Calculated properties

non-crystalline In–Ga–Zn oxide with [In]:[Ga]:[Zn] = 10:1:1, In atom (with a share of the trapped electrons; neighbours O at 2.05, 2.21, 2.36 and 2.43 Å; nearest metal Ga at 2.70 Å; 1.79 Å from the defect) at an O vacancy holding one H (charge -1; as H on metal; the missing O was bonded to 3 In and 1 Ga; nearest metals In at 1.8 Å, Ga at 1.9 Å, In at 2.4 Å, In at 2.8 Å and In at 3.4 Å) / HSE06 ΔSCF on r2SCAN geometries (remark: not checked against measurements; a learned potential made the glass; it may ionize in a larger cell; metals trap two of the electrons, and in HSE06 such forms are almost never as stable as charge +1; without the cell's charged background, about 0.2 eV higher per unit of positive charge) / core-level In 3d binding-energy shift (relative to its element's mean in the defect-free film) -0.40 eV
cubic aluminium (Al) (Fm-3m, #225), Br bound to a monovacancy, Br coordinated by 12 Al / r²SCAN (remark: not checked against measurements; the small cell strains the interstitial, raising its energy) / binding energy of interstitial Br to the vacancy (positive if they attract, without zero-point energy) 3.44 eV / binding energy of interstitial Br to the vacancy (positive if they attract, with zero-point energy) 3.46 eV
pristine (-111) facet of m-HfO2, one impact of a neutral 50 eV Ar atom, 55° from the surface normal, b = 1.49 Å from O (0.6 Å below top) and b = 0.70 Å from Hf (0.9 Å below top), T_slab = 0 K, at the peak-force instant of the projectile / r²SCAN (remark: not checked against measurements; one trajectory, not a mean) / potential energy (relative to the slab at rest and the projectile far away) 26.49 eV
bare Ru(0001), surface Ru atom (bonded to H and 9 Ru, and to Al of the adsorbate; level with the adsorbate-free surface's top heavy atom; one of 3 alike) beside intact adsorbed AlH3(NMe3), coverage 0.99 per nm² / r2SCAN on r2SCAN+rVV10 geometries / Bader charge of Ru (ground state) -0.24 e / Bader charge of Ru (with the core hole, counting its charge) -0.50 e
h-boron nitride (P63/mmc, #194), substitutional Mg impurity at the B site, total magnetic moment 1 μB for q = 0 and 0 μB for q = -1 / HSE (remark: it has rearranged away from the named sites; such values missed their lab check) / relaxation energy (charge 0, from the geometry of charge -1) 0.57 eV / Huang Rhys factor (charge 0, from the geometry of charge -1) 14 / effective phonon energy (charge 0, along the 0/-1 configuration coordinate) 35 meV / relaxation energy (charge -1, from the geometry of charge 0) 0.66 eV / Huang Rhys factor (charge -1, from the geometry of charge 0) 16 / effective phonon energy (charge -1, along the 0/-1 configuration coordinate) 34 meV
wurtzite GaN with Zn on 16.7% of the cation sites and Si on 16.7% of the cation sites, (0001) film at 0% biaxial strain, one quasi-random Ga32Zn8Si8N48 cell, uniform polarization reversal through the layered hexagonal structure / LDA (remark: the same calculation in r2SCAN+rVV10 missed its lab check; real films switch at far lower fields) / intrinsic coercive field from the path's steepest slope (forward) 46.0 MV/cm / intrinsic coercive field from the path's steepest slope (backward) 46.6 MV/cm
tmeda adsorbed on Co/Si-terminated CoSi2(110), tmeda: tetramethylethylenediamine / rev-vdW-DF2 (remark: this method missed its lab check) / adsorption energy (negative if bound) -1.50 eV / formation energy (against CH4(g), NH3(g) and H2(g)) 4.25 eV
bare amorphous InGaZnO4 plus 1.7 HCl/nm², recoil ejection of Cl from the surface, individual trajectory of chlorine recoiling perpendicularly outward from 0.61 Å below the slab's highest atom, initial kinetic energy 5.158 eV, 1 Cl–Ga bond to the surface, 0 K, 1.16 nm² cell / r2SCAN molecular dynamics (remark: a learned potential made the glass) / magnetic moment within the Cl's atomic spheres (at 115.3 fs) 0.41 μB
Al2SiO5 (amorphous), reaction Al-O + HCl → Al-Cl + H-O of one molecule with one Al-O bond, for one 1.75 Å Al–O linkage taken as typical, its attacked Al having 4 bonds to O and its outgoing O having 1 to Si and 2 to Al, at 116° and 150° to the linkage / PBE0-D3(BJ) on r2SCAN+rVV10 geometries (remark: a learned potential made the glass; the attacked bond doesn't fully break) / theoretical gap of the cell at Γ (in the product) 5.98 eV
amorphous GaZnO_x (Ga/Zn = 5/1), Ga atom (bonded to 5 O at 1.85 to 2.05 Å), pristine structure from quench run 6 / r²SCAN (remark: such values missed their lab check; a learned potential made the glass) / quadrupole coupling C_Q of ⁷¹Ga -14.6 MHz / field-gradient asymmetry η 0.61
α-cristobalite SiO2(101) with 4.9 single silanols per nm², reaction O-WF5* + BH3 → O-WHF4* + BH2F (ligand swap with a co-reactant; following O-H* + WF6 → O-WF5* + HF; the grafted W is bonded to one O of the surface), 1.63 nm² cell / r2SCAN+rVV10 (remark: not checked against measurements) / adsorption energy before reaction (negative if bound) -0.92 eV / reaction energy (from the separated reactants to the separated products) 0.22 eV / reaction energy (from the separated reactants to the separated products, at the best site found) 0.11 eV / reaction energy (from the separated reactants to the adsorbed products, before desorption) -0.41 eV / desorption energy of the gaseous product 0.63 eV
free-standing wz-GaN(10-10) (bulk space group P6_3mc, thickness of 6 cation layers), 2x1 cell, bare film, Sc-doped at 1 Ga sites, cell area 33 Å², dopants at the surface cation sites / r2SCAN+rVV10 (remark: not checked against measurements) / solution energy (taking up rock-salt ScN and giving off wurtzite GaN) 0.660 eV per Sc / change on doping in the vacuum-level step (face near the dopants minus far face) -1.72 eV
amorphous GaZnO_x (Ga/Zn = 1/1), Ga atom (bonded to 4 O; 2.58 Å from the defect) at interstitial H (charge +1; as a hydroxyl; nearest metals Zn at 2.3 Å, Ga at 2.6 Å, Ga at 2.6 Å, Zn at 2.6 Å and Zn at 2.7 Å) / r²SCAN (remark: such values missed their lab check; a learned potential made the glass) / quadrupole coupling C_Q of ⁷¹Ga -13.6 MHz / field-gradient asymmetry η 0.64
beta-Ga2O3 (C2/m), Ti on Ga's site next to Zn on Ga's site, charge +1, spin 1/2, on the Ga site with 4 O at a mean 1.84 Å and the Ga site with 6 O at a mean 2.00 Å, about C1 symmetry, nucleus: Ga with 4 O at 1.82 to 1.87 Å, 3.24 Å from the atom with the most spin / HSE (remark: the isotropic part lacks core polarization) / principal ⁶⁹Ga hyperfine value (smallest in size) -24.0 MHz / principal ⁶⁹Ga hyperfine value (middle in size) -25.5 MHz / principal ⁶⁹Ga hyperfine value (largest in size) -25.9 MHz
amorphous InGaO_x (In/Ga = 2/1), O atom (bonded to 4 In; 3.37 Å from the defect) at an O vacancy holding two H (charge +2; as one H on metal and a hydroxyl; the missing O was bonded to 2 In and 2 Ga; nearest metals Ga at 1.9 Å, In at 2.2 Å, In at 2.3 Å, Ga at 3.3 Å and Ga at 3.5 Å) / HSE06 on r2SCAN geometries (remark: such values missed their lab check; a learned potential made the glass; the sign means little, as η is near 1) / quadrupole coupling C_Q of ¹⁷O 1.69 MHz
zircon-type hafnium(IV) silicate, substitutional Bi impurity at the Si site / DD-RSH-CAM (remark: a further charge may be stable; the carriers may be the host's own; a charge may not be stable; this method missed its lab check) / lowest stable charge -5 e
beta-Si3N4 (0001) surface bearing 6.0 NH2 and 6.0 NH per nm², etch step (*N)SiF3 + HF(g) + HF(g) → *NH + HF(g) + SiF4(g) (HF breaking the last Si-N back bond, with a second HF as the proton's relay; once the site has reacted with 2 HF; the site also has a dative bond), surface unit cell of 1.50 nm² / ωB97M-V//r2SCAN+rVV10 (remark: r2SCAN+rVV10 missed its lab check on barriers; a higher saddle may lie on the way; a lower path may exist; other bonds change too; the reference surface relaxed to a lower form; the saddle covers only a later part of the step) / activation barrier (from the adsorbed state) 2.01 eV
single Ca atom on unsupported 1H-phase WS2 monolayer with a pore left by removing one W and its full shell of six S / HSE06+rVV10 on r2SCAN+rVV10 geometries (remark: the same calculation in r2SCAN+rVV10 missed its lab check; the empty opening is metastable) / binding energy (at its deepest site, against the free atom, positive if bound) 5.45 eV / energy relative to the free atom (at the transition state for passing through) -4.94 eV / energy relative to an adatom on the pristine sheet (at its deepest site) -4.49 eV / energy relative to an adatom on the pristine sheet (at the transition state for passing through) -3.98 eV
rutile germanium(IV) oxide (P42/mnm, #136), migration of the vanadium interstitial, path: the lowest for long-range travel along one line, charge +3 / r²SCAN (remark: the supercell may bias an open shell's anisotropy; not checked against measurements) / lowest principal value of the saddle's elastic dipole less the ground state's orientation average (positive if it expands the crystal) -0.9 eV / middle principal value of the saddle's elastic dipole less the ground state's orientation average (positive if it expands the crystal) 2.0 eV / highest principal value of the saddle's elastic dipole less the ground state's orientation average (positive if it expands the crystal) 2.0 eV
single adatom of W on Cu(100) with one quarter of its top-layer sites taken by Ti / GGA-PBEsol (remark: the adatom is metastable, as it's lower once it enters or rearranges the surface; the added element's arrangement is assumed) / energy change on exchange with a surface atom -1.050 eV
amorphous Ga-Zn oxide (Ga:Zn = 2:1), Ga atom (bonded to 4 O; 3.31 Å from the defect) at an O vacancy holding one H (charge +1; as H on metal; the missing O was bonded to 2 Ga and 2 Zn; nearest metals Ga at 1.7 Å, Ga at 2.2 Å, Zn at 2.5 Å, Zn at 2.5 Å and Zn at 2.9 Å) / LAK on r2SCAN geometries (remark: such values missed their lab check; a learned potential made the glass) / quadrupole coupling C_Q of ⁷¹Ga 14.1 MHz
AlP (F-43m) at a substitutional Ge doping level of 7.6×10²⁰ cm⁻³ (Al-site dopant fraction x = 3.12%), periodically repeated neutral dopants, lattice constants fixed at the undoped r2SCAN values, no SOC / TASK on r2SCAN geometries (remark: not checked against measurements; dopant states pin the Fermi level, so the carrier count is an estimate) / share of the conduction band edge on Ge 3.7 % / spin splitting of the conduction band edge (minority minus majority) 0.036 eV
subsurface Si interstitial in Al-terminated γ-TiAl(110), indices of the four-atom cell, 1.5 Si atoms/nm², most stable site up to 2.15 Å deep / RPBE on rescaled rev-vdW-DF2 geometries (remark: the same calculation in rev-vdW-DF2 missed its lab check on pure metals; a whole plane shifted sideways, so it may depend on the slab's size; metastable, as a structure with a displaced host atom lies over 1 eV lower) / absorption energy (Si taken from solid Si, negative if exothermic) 1.86 eV
amorphous In-Ga oxide (In:Ga = 1:1), In atom (bonded to 4 O; to 5 O without the defect; 2.44 Å from the defect) at an O vacancy holding one H (charge +1; as H on metal; the missing O was bonded to 1 In and 2 Ga; nearest metals Ga at 1.9 Å, Ga at 1.9 Å, In at 2.4 Å, In at 3.4 Å and Ga at 3.5 Å) / r²SCAN (remark: such values missed their lab check, which had only other elements; a learned potential made the glass) / quadrupole coupling C_Q of ¹¹⁵In -261 MHz / field-gradient asymmetry η 0.28
wurtzite AlN (P63mc), Ge on Al's site next to Ti on Al's site, in its lowest form at each charge / r²SCAN (remark: the pair may not be bound; not checked against measurements) / lowest principal value of the elastic dipole (positive if it expands the crystal) (charge +2, Fermi level at the valence band top) -0.7 eV / middle principal value of the elastic dipole (positive if it expands the crystal) (charge +2, Fermi level at the valence band top) 0.3 eV / highest principal value of the elastic dipole (positive if it expands the crystal) (charge +2, Fermi level at the valence band top) 15.3 eV
SiHCl3* → SiHCl2* + Cl* on the Si-terminated TaSi2(10-12) surface with 7.9 CH3O/nm² preadsorbed, 1.53 nm² surface supercell / r2SCAN+rVV10//rev-vdW-DF2 (remark: the same calculation in rev-vdW-DF2 missed its lab check on clean surfaces' barriers; the surface itself rearranges; the layer rearranges into a lower form than its reference; an adsorbed state may be short-lived; the layer has a lower arrangement that the search missed; counts from the reactant's rearranged layer; the top may be too high, as its layer is in a higher form than the reactant's; the search may have missed a lower arrangement of the layer; may include a further rebuilding of the surface; the barrier may be too low, as DFT didn't follow the whole path) / activation barrier from the adsorbed reactant 1.07 eV
clean rutile TiO2(110) slab, ordered monolayer of the thiol C6H5F9S (R-SH → RS* + H*, R = 1H,1H,2H,2H-perfluorohexyl, H* on a surface anion), coverage 2.61 molecules nm⁻², 1 per surface cell / BEEF-vdW on rev-vdW-DF2 geometries (remark: this kind of calculation missed its lab check; sensitive to the slab's thickness; such changes were mostly too negative) / change in work function on coating (the step in the vacuum level, with no band bending) 0.24 eV
amorphous InZnO_x (In/Zn = 1/3), O atom (bonded to 1 In and 3 Zn; 2.49 Å from the defect) at an O vacancy with one H 3.0 Å away (charge -1; as H on metal; the missing O was bonded to 1 In and 3 Zn; the metals nearest to the vacant site are Zn at 1.4 Å, Zn at 1.5 Å, In at 2.1 Å, Zn at 2.5 Å and Zn at 3.2 Å) / LAK on r2SCAN geometries (remark: such values missed their lab check; a learned potential made the glass; it may ionize in a larger cell; metals trap two of the electrons, and in HSE06 such forms are almost never as stable as charge +1; the sign means little, as η is near 1) / quadrupole coupling C_Q of ¹⁷O 1.17 MHz
gas-phase dissociative electron attachment e⁻ + AsH(OiPr)2 → As(OiPr)2 + H⁻ / ωB97M-V//ωB97X-D3(BJ) (remark: not checked against measurements) / thermochemical threshold energy at 0 K 2.12 eV
hexagonal titanium carbosilicide (Ti3SiC2) (P63/mmc, #194), vacancy-mediated Na diffusion, on the Si sublattice, in a pair with one Si vacancy / RPBE on r2SCAN geometries (remark: not checked against measurements) / solute-vacancy binding energy (positive if they attract) -0.05 eV
3C-SiC (F-43m), Cr on Si's site, net spin 1 μB at charge +1 and 2 μB at charge 0 / HISS (remark: such values missed their lab check) / relaxation energy (charge +1, from the geometry of charge 0) 0.35 eV / Huang Rhys factor (charge +1, from the geometry of charge 0) 4.0 / effective phonon energy (charge +1, along the +1/0 configuration coordinate) 80 meV / relaxation energy (charge 0, from the geometry of charge +1) 0.37 eV / Huang Rhys factor (charge 0, from the geometry of charge +1) 4.3 / effective phonon energy (charge 0, along the +1/0 configuration coordinate) 82 meV
bare Ir(100) slab, recoil ejection of Ir from the surface, outermost Ir atom (8 Ir–Ir bonds to the surface) given a recoil energy of 9.032 eV along the outward normal, 1.18 nm² cell, 0 K, single trajectory / r2SCAN molecular dynamics / rise of the Ir (at 17.32 fs) 0.51 Å / rise of the Ir (at 37.23 fs) 1.04 Å / rise of the Ir (at 59.12 fs) 1.58 Å / rise of the Ir (at 79.94 fs) 2.02 Å / rise of the Ir (at 109.92 fs) 2.55 Å / rise of the Ir (at 145.58 fs) 3.05 Å